Computed values

atomic H adsorbed on Al-terminated γ-TiAl(110) precovered with 6.6 H per nm², supercell area of 1.37 nm² / rev-vdW-DF2 (remark: the layer has a lower arrangement that the search missed) / shortest bond from adsorbate H to surface Al: 1.84 Å / shortest bond from adsorbate H to surface Ti: 1.92 Å